{"compound": "WHgS₂", "space_group": "R3m, no. 160", "method": "r2SCAN+rVV10", "density [g cm⁻³]": 9.19, "cohesive energy per atom [eV per atom]": 4.48}
{"compound": "garnet Sm₃Li₃Te₂O₁₂", "method": "DFT (PBEsol)", "f-electron excitation energy to the unoccupied bands in the Hubbard-I approximation [eV]": 6.7}
{"compound": "CaHf3Pt3CuSn3Sb", "space_group": "R3m", "system": "(11-20) surface", "method": "r2SCAN meta-GGA", "work function Φ [eV]": 4.09}
{"compound": "Ni₃MgO₄", "space_group": "Pm-3m, no. 221", "method": "HSEsol", "mean atomic volume [Å³ per atom]": 8.8}
{"compound": "CoScB₂O₆", "space_group": "R-3, no. 148", "method": "GW (G0W0 from r2SCAN)", "computed band gap [eV]": 3.42}
{"compound": "Sn₄Ni₅Mn₃", "space_group": "P-3m1, no. 164", "system": "gap: HSE06", "method": "Meep, on r2SCAN", "mask-induced best-focus difference between two pitches [nm]": 8.0, "image contrast of the mask's dense lines [%]": 93.6}
{"compound": "CdCsSb", "space_group": "P4/nmm, no. 129", "method": "r2SCAN meta-GGA", "mean atomic volume [Å³ per atom]": 37.1}
{"compound": "WRe3", "space_group": "P63/mmc", "method": "r2SCAN meta-GGA", "mean atomic volume [Å³ per atom]": 15.1}
{"compound": "(C₂H₆)(CH₄)(HCl)₂(PBrF₂)", "space_group": "P1, no. 1", "method": "r2SCAN+rVV10", "bulk elastic modulus [GPa]": 6}
{"compound": "aluminium nitride", "space_group": "F-43m, no. 216", "method": "DD-r2SCANH", "DD-r²SCANH direct–fundamental gap difference E_g,dir − E_g [eV]": 1.03}
{"compound": "rutile hafnium(IV) oxide", "method": "r2SCAN meta-GGA", "ω_max(Γ) without LO-TO splitting [cm⁻¹]": 801, "frequency of the most intense Raman mode in the 120–400 cm⁻¹ range [cm⁻¹]": 127, "scattering efficiency S of the strongest band at Raman shifts from 120 to 400 cm⁻¹ [10⁻⁹ per cm and steradian]": 0.4, "peak area of the strongest Raman mode in the 120–400 cm⁻¹ region normalized to the area of the entire spectrum [%]": 0.00, "Raman efficiency summed over all non-longitudinal modes between 120 and 400 cm⁻¹ [10⁻⁹ per cm and steradian]": 0.4, "experimental value": "HfO2 (monoclinic, P21/c): highest zone-centre phonon 774 cm⁻¹ (highest Raman-active mode, Raman spectroscopy)"}
{"compound": "changchengite (IrBiS)", "system": "temperature: 300", "method": "derived from AMSET without the carriers' screening of phonons (r2SCAN's bands fitted to HSE06's, with spin-orbit coupling), and from the phonons' Boltzmann equation (r2SCAN+rVV10)", "maximum p-type thermoelectric figure of merit at 600 K (κ_L scaled from 300 K)": 0.31}
{"compound": "SnPd₅Si", "space_group": "P4/mmm, no. 123", "method": "r2SCAN meta-GGA", "ω_p,mid/ω_p,max (principal values)": 0.95, "planar-surface α_s [%]": 35, "daylight transmittance at a film thickness of 10 nm [%]": 22, "LSPR quality factor −ε′/ε″ (λ = 300 nm)": 0.17, "power reflection coefficient at 300 nm [%]": 39, "polarised reflectance contrast ΔR at 300 nm [points]": 4}
{"compound": "InCsO₂", "space_group": "Pna2₁, no. 33", "method": "r2SCAN+rVV10", "density [g cm⁻³]": 5.56, "cohesive energy per atom [eV per atom]": 4.00}
{"compound": "Pb₂Tl", "space_group": "P-3m1, no. 164", "method": "r2SCAN meta-GGA", "density [g cm⁻³]": 11.06, "energy relative to competing phases [meV/atom]": 7, "cohesive energy per atom [eV per atom]": 2.58, "D(E_F) [per eV per atom]": 0.49}
{"compound": "ScHfOsIr", "space_group": "F-43m", "method": "r2SCAN meta-GGA", "mean atomic volume [Å³ per atom]": 16.8}